First-principles data

According to r²SCAN, Cs<sub>2</sub>LiVO<sub>4</sub> (space group Cmc2<sub>1</sub>, #36) has a net moment of 0.00 μB/atom.